Calculated properties

We ran r²SCAN on IrOs$_2$TiZrSc in P4mm and found that its volume is 16.3 Å³ per atom.